Q: What does Boltzmann equation in r2SCAN+U, with In's mass set to 27 give for BiMnInO5 (Pbam) (temperature: 300, mass of: In, mass: 27.0)?
A: The r2SCAN+U BTE mode-averaged phonon linewidth normalized by frequency at 300 K with mass substitution on one element is 2.17 %, the relative coherence contribution to the lattice thermal conductivity at 300 K (BTE, r2SCAN+U, mass of one element modified) is 13.62 %, the 4ph share of the total scattering rate of heat-carrying phonons at 300 K (r2SCAN+U phonon BTE, mass substitution on one element) is 7.6 % and the mean free path Λ50 at which the normalised cumulative κ_lat reaches 0.5 (r²SCAN+U BTE, one element's mass modified, T = 300 K) is 38.0 nm.

Task: estimate the r2SCAN+rVV10 result for ordered ZnSe0.75S0.25 (I-42m) (temperature: 300).
Answer: largest principal value of the r2SCAN BTE lattice thermal conductivity tensor at 300 K 18.36 W/m·K, isotropic average of the lattice thermal conductivity tensor at 300 K without isotopic disorder (phonon Boltzmann equation, r2SCAN meta-GGA) 18.24 W/m·K, four-phonon scattering fraction for heat-carrying modes at 300 K from the Boltzmann transport equation with r2SCAN 15.5 %, mean free path above which phonons carry half of the heat at 300 K (Boltzmann transport, r²SCAN) 300.7 nm, lattice thermal conductivity along the a axis at 300 K from the Boltzmann transport equation with r2SCAN 17.08 W/m·K and b-axis lattice thermal conductivity at 300 K from the Boltzmann transport equation with r2SCAN 17.08 W/m·K

Q: What does r2SCAN give for the (013) surface of YFe5B2 (Immm)?
A: The γ_surf is 2.38 J/m^2.

Task: estimate the r2SCAN result for TbCoSi2 (Cmcm).
Answer: relative spread of the superconducting gap over the Fermi surface (r2SCAN, with any SOC correction) 54 %, London magnetic penetration depth of the defect-free crystal (r2SCAN plus any SOC correction) 51 nm, r2SCAN superconducting coherence length in the clean limit, including any spin-orbit correction 469 nm, λ × mean-squared phonon energy from r2SCAN (SOC correction included, if any) 281 meV² and ω_log (r2SCAN, with any SOC correction) 18.1 meV

Task: estimate the r2SCAN+rVV10 result for the NbSe5 (011) surface (C2/m).
Answer: γ_surf 0.22 J/m^2

Q: What does r2SCAN give for the α-La2WO6 (010) surface?
A: The ionization energy is 6.49 eV.

Task: estimate the HSE06 result for BaGa2O4 (P6_3).
Answer: calculated minimum direct band gap 4.87 eV, mass density 5.12 g cm⁻³ and energy relative to the most stable decomposition products -12 meV/atom

Task: estimate the linear response in r2SCAN result for Y5AsS4 (I4/m).
Answer: electron-phonon interaction constant λ 0.52

Task: estimate the Boltzmann equation in r2SCAN+U, with Zn's mass set to 24.3 result for Zn2NiTa2O8 (C2/c) (temperature: 300, mass of: Zn, mass: 24.3).
Answer: r2SCAN+U BTE mode-averaged phonon linewidth normalized by frequency at 300 K with mass substitution on one element 2.20 %, relative coherence contribution to the lattice thermal conductivity at 300 K (BTE, r2SCAN+U, mass of one element modified) 11.00 %, 4ph share of the total scattering rate of heat-carrying phonons at 300 K (r2SCAN+U phonon BTE, mass substitution on one element) 6.0 % and mean free path Λ50 at which the normalised cumulative κ_lat reaches 0.5 (r²SCAN+U BTE, one element's mass modified, T = 300 K) 54.6 nm

Task: estimate the HSE06 with spin-orbit coupling result for wurtsalt ZnZrN2 (P3m1).
Answer: HSE06 Rashba fraction of the VBM spin texture 0.00 %

Q: What does r2SCAN give for the SrCa2P2 (10-11) surface (P-3m1)?
A: The γ_surf is 0.57 J/m^2.

Q: What does r2SCAN+rVV10 give for the Sc2GeTe4 (001) surface (C2/m)?
A: The γ_surf is 0.39 J/m^2.

Task: estimate the r2SCAN result for In3AsP2 (Cc).
Answer: mass density 5.00 g cm⁻³, energy relative to the most stable decomposition products 3 meV/atom and cohesion energy 3.19 eV atom⁻¹

Task: estimate the isotropic Eliashberg theory in r2SCAN result for SrPd (Cmcm).
Answer: r2SCAN-based isotropic Migdal–Eliashberg critical temperature corrected for spin-orbit interaction where applicable 0.0 K

Task: estimate the r2SCAN result for Sc4CoGe8 (Pmm2).
Answer: bulk modulus B 90 GPa

Q: What does rev-vdW-DF2 give for PdTeCl2 (P-1)?
A: The magnetization M is 0.00 μB/atom.